clean InP(110), O atom (bonded to P of the surface; accepting an H bond from O) of reacted H2O2 (split into O (on P) and H2O (on In)), coverage = 0.68/nm2
functional: r2SCAN+rVV10
remark: other products may be lower
distance from adsorbate O to the bonded surface P atom: 1.54 Å
H···A hydrogen-bond length (accepted from O): 1.55 Å
vertical distance above the highest heavy atom of the adsorbate-free surface: 0.9 Å